V4Cr3 (R-3m) | DFT-r2SCAN | nearest neighbours (V–Cr): 2.50 Å